First-principles data

1. ScIn5 (Cmmm): r²SCAN interband contribution to ε$_{2}$ at 0.5 eV 129, interband contribution to ε$_{2}$ at 0.75 eV 102, interband contribution to ε$_{2}$ at 1 eV 72, interband contribution to ε$_{2}$ at 1.25 eV 52, interband contribution to ε$_{2}$ at 1.5 eV 40, interband contribution to ε$_{2}$ at 2 eV 27
2. Zr$_{2}$BiSb (P6$_{3}$/mmc, #194): r2SCAN+rVV10 interband contribution to ε$_{2}$ at 0.5 eV 45, interband contribution to ε$_{2}$ at 0.75 eV 37, interband contribution to ε$_{2}$ at 1 eV 31, interband contribution to ε$_{2}$ at 1.25 eV 25, interband contribution to ε$_{2}$ at 1.5 eV 25, interband contribution to ε$_{2}$ at 2 eV 15
3. RbAu$_{4}$Ga$_{4}$ (I4/m, #87): r²SCAN interband contribution to ε$_{2}$ at 0.5 eV 12, interband contribution to ε$_{2}$ at 0.75 eV 20, interband contribution to ε$_{2}$ at 1 eV 31, interband contribution to ε$_{2}$ at 1.25 eV 29, interband contribution to ε$_{2}$ at 1.5 eV 29, interband contribution to ε$_{2}$ at 2 eV 32
4. LaNi$_{2}$Ga$_{5}$ (Immm, #71): r²SCAN interband contribution to ε$_{2}$ at 0.5 eV 40, interband contribution to ε$_{2}$ at 0.75 eV 42, interband contribution to ε$_{2}$ at 1 eV 32, interband contribution to ε$_{2}$ at 1.25 eV 25, interband contribution to ε$_{2}$ at 1.5 eV 24, interband contribution to ε$_{2}$ at 2 eV 22
5. La6Mg23Ir (Fm-3m): r²SCAN interband contribution to ε$_{2}$ at 0.5 eV 83, interband contribution to ε$_{2}$ at 0.75 eV 77, interband contribution to ε$_{2}$ at 1 eV 58, interband contribution to ε$_{2}$ at 1.25 eV 38, interband contribution to ε$_{2}$ at 1.5 eV 32, interband contribution to ε$_{2}$ at 2 eV 19
6. ScGa$_{2}$ (Cmmm, #65): r²SCAN interband contribution to ε$_{2}$ at 3 eV 17, interband contribution to ε$_{2}$ at 5 eV 10
7. Hf$_{2}$ZrZn (P4mm, #99): r²SCAN interband contribution to ε$_{2}$ at 0.5 eV 48, interband contribution to ε$_{2}$ at 0.75 eV 34, interband contribution to ε$_{2}$ at 1 eV 35, interband contribution to ε$_{2}$ at 1.25 eV 30, interband contribution to ε$_{2}$ at 1.5 eV 26, interband contribution to ε$_{2}$ at 2 eV 26
8. LaPtGe$_{2}$ (Cmcm, #63): r²SCAN interband contribution to ε$_{2}$ at 0.5 eV 44, interband contribution to ε$_{2}$ at 0.75 eV 41, interband contribution to ε$_{2}$ at 1 eV 27, interband contribution to ε$_{2}$ at 1.25 eV 18, interband contribution to ε$_{2}$ at 1.5 eV 15, interband contribution to ε$_{2}$ at 2 eV 15
9. Sc2RuGa3 (R-3m): r²SCAN interband contribution to ε$_{2}$ at 3 eV 12, interband contribution to ε$_{2}$ at 5 eV 9.4
10. Ca3Au2Ge3 (Cmcm): r²SCAN interband contribution to ε$_{2}$ at 0.5 eV 27, interband contribution to ε$_{2}$ at 0.75 eV 21, interband contribution to ε$_{2}$ at 1 eV 15, interband contribution to ε$_{2}$ at 1.25 eV 13, interband contribution to ε$_{2}$ at 1.5 eV 12, interband contribution to ε$_{2}$ at 2 eV 15
11. In$_{2}$GaSn (Fm-3m, #225): r²SCAN interband contribution to ε$_{2}$ at 3 eV 4.4, interband contribution to ε$_{2}$ at 5 eV 0.95
12. BaPtGe$_{2}$ (Cmcm, #63): r²SCAN interband contribution to ε$_{2}$ at 3 eV 11, interband contribution to ε$_{2}$ at 5 eV 7.0
13. TbAsS (Pnma, #62): r²SCAN interband contribution to ε$_{2}$ at 3 eV 7.7, interband contribution to ε$_{2}$ at 5 eV 9.8
14. Y$_{3}$Pt$_{2}$Si$_{3}$ (Cmcm, #63): r²SCAN interband contribution to ε$_{2}$ at 0.5 eV 28, interband contribution to ε$_{2}$ at 0.75 eV 35, interband contribution to ε$_{2}$ at 1 eV 26, interband contribution to ε$_{2}$ at 1.25 eV 20, interband contribution to ε$_{2}$ at 1.5 eV 18, interband contribution to ε$_{2}$ at 2 eV 17
15. Chevrel-phase NdMo$_{6}$S$_{8}$: r²SCAN interband contribution to ε$_{2}$ at 0.5 eV 6.7, interband contribution to ε$_{2}$ at 0.75 eV 3.0, interband contribution to ε$_{2}$ at 1 eV 2.4, interband contribution to ε$_{2}$ at 1.25 eV 1.6, interband contribution to ε$_{2}$ at 1.5 eV 5.3, interband contribution to ε$_{2}$ at 2 eV 13
16. SrPtCuAs$_{2}$ (P4/nmm, #129): r²SCAN interband contribution to ε$_{2}$ at 0.5 eV 48, interband contribution to ε$_{2}$ at 0.75 eV 33, interband contribution to ε$_{2}$ at 1 eV 28, interband contribution to ε$_{2}$ at 1.25 eV 21, interband contribution to ε$_{2}$ at 1.5 eV 18, interband contribution to ε$_{2}$ at 2 eV 6.8
17. YRh$_{4}$Ga$_{2}$Al (R-3m, #166): r²SCAN interband contribution to ε$_{2}$ at 0.5 eV 21, interband contribution to ε$_{2}$ at 0.75 eV 24, interband contribution to ε$_{2}$ at 1 eV 26, interband contribution to ε$_{2}$ at 1.25 eV 30, interband contribution to ε$_{2}$ at 1.5 eV 26, interband contribution to ε$_{2}$ at 2 eV 20
18. Rh$_{3}$ZnC (Pm-3m, #221): r²SCAN interband contribution to ε$_{2}$ at 3 eV 14, interband contribution to ε$_{2}$ at 5 eV 10
19. Y3NiIn2Ga3 (P-62m): r²SCAN interband contribution to ε$_{2}$ at 3 eV 17, interband contribution to ε$_{2}$ at 5 eV 7.8
20. Ca8Cu2Al (C2/m): r²SCAN interband contribution to ε$_{2}$ at 3 eV 3.4, interband contribution to ε$_{2}$ at 5 eV 3.3
21. Nb$_{2}$RuAu (I4/mmm, #139): r²SCAN interband contribution to ε$_{2}$ at 3 eV 20, interband contribution to ε$_{2}$ at 5 eV 11
22. diiron silicide (P4/mmm, #123): r²SCAN interband contribution to ε$_{2}$ at 0.5 eV 28, interband contribution to ε$_{2}$ at 0.75 eV 34, interband contribution to ε$_{2}$ at 1 eV 30, interband contribution to ε$_{2}$ at 1.25 eV 23, interband contribution to ε$_{2}$ at 1.5 eV 25, interband contribution to ε$_{2}$ at 2 eV 23
23. Mg$_{12}$Zn$_{6}$Ga (R-3, #148): r²SCAN interband contribution to ε$_{2}$ at 3 eV 4.8, interband contribution to ε$_{2}$ at 5 eV 0.96
24. ScRhCu$_{4}$ (F-43m, #216): r²SCAN interband contribution to ε$_{2}$ at 3 eV 11, interband contribution to ε$_{2}$ at 5 eV 6.4
25. Ca2ScPt4Si3 (P-4m2): r²SCAN interband contribution to ε$_{2}$ at 0.5 eV 77, interband contribution to ε$_{2}$ at 0.75 eV 54, interband contribution to ε$_{2}$ at 1 eV 31, interband contribution to ε$_{2}$ at 1.25 eV 25, interband contribution to ε$_{2}$ at 1.5 eV 19, interband contribution to ε$_{2}$ at 2 eV 9.4
26. Ta$_{4}$NiSi (I422, #97): r²SCAN interband contribution to ε$_{2}$ at 3 eV 17, interband contribution to ε$_{2}$ at 5 eV 10
27. La$_{2}$Sc$_{2}$CBi$_{2}$ (I4/mmm, #139): r2SCAN+rVV10 interband contribution to ε$_{2}$ at 0.5 eV 38, interband contribution to ε$_{2}$ at 0.75 eV 19, interband contribution to ε$_{2}$ at 1 eV 14, interband contribution to ε$_{2}$ at 1.25 eV 9.8, interband contribution to ε$_{2}$ at 1.5 eV 8.1, interband contribution to ε$_{2}$ at 2 eV 8.8
28. CaCoNiAs2 (I-4m2): r²SCAN interband contribution to ε$_{2}$ at 3 eV 7.2, interband contribution to ε$_{2}$ at 5 eV 7.7
29. TbPtSn (P-62m, #189): r²SCAN interband contribution to ε$_{2}$ at 3 eV 18, interband contribution to ε$_{2}$ at 5 eV 8.6
30. Ta$_{5}$W$_{2}$ (R-3m, #166): r²SCAN interband contribution to ε$_{2}$ at 3 eV 17, interband contribution to ε$_{2}$ at 5 eV 17
31. La$_{2}$Ni$_{2}$Pd (P4/mbm, #127): r²SCAN interband contribution to ε$_{2}$ at 3 eV 14, interband contribution to ε$_{2}$ at 5 eV 8.5
32. Ta$_{4}$NbSn (C2/m, #12): r²SCAN interband contribution to ε$_{2}$ at 3 eV 19, interband contribution to ε$_{2}$ at 5 eV 14